At the HSE06 on r²SCAN geometries level, a Ga atom (bonded to 4 O; 3.98 Å from the defect) at an O vacancy holding one H (charge -1; as H on metal; the missing O was bonded to 1 Ga and 3 Zn; nearest metals Zn at 2.0 Å, Ga at 2.2 Å, Zn at 2.5 Å, Zn at 2.5 Å and Zn at 2.7 Å) in a-InGaZnO4 (low density, 5.53 g/cc) (remark: such values missed their lab check; a learned potential made the glass; it may ionize in a larger cell; metals trap two of the electrons, and in HSE06 such forms are almost never as stable as charge +1) shows a ⁷¹Ga quadrupolar coupling constant C_Q of 25.5 MHz.